Calculated properties

| Compound | System | Method | Remark | Lower-bound estimate of the decadic logarithm of the uptake-rate ratio of oxidised Co to SiO2 at 150 °C | Lower-bound estimate of the decadic logarithm of the uptake-rate ratio of oxidised Co to SiO2 at 250 °C | Lower-bound estimate of the decadic logarithm of the uptake-rate ratio of oxidised Co to SiO2 at 350 °C | Upper limit of lg(R_Co,ox/R_SiO2) at T = 150 °C | Upper limit of lg(R_Co,ox/R_SiO2) at T = 250 °C | Upper limit of lg(R_Co,ox/R_SiO2) at T = 350 °C |
|---|---|---|---|---|---|---|---|---|---|
| wz-CoO(0001) (5.7 μ2-OH per nm², standing in for Co's native oxide) compared with amorphous SiO2 (4.1 OH per nm²) | initial uptake of Mo(C6H6)2 with no inhibitor, precursor at 10 Pa | transition-state theory on HSE06-D3(BJ)//r²SCAN+rVV10 (no better than guessing on published processes) | r2SCAN+rVV10 missed its lab check on sticking probabilities; first steps on ideal surfaces, not a film's selectivity; one patch of a glass that a learned potential made; the limits are for a further step that takes 1 s or no time; the slab has a lower form; this approach missed its lab check on selectivity; uptake on SiO2 may be too low; uptake on oxidised Co may be too low | -2.2 | -1.7 | -1.3 | 0.3 | 3.0 | 4.8 |